Computed values

Ni5O8 (R-3m) by r2SCAN+U => calculated least direct gap 1.35 eV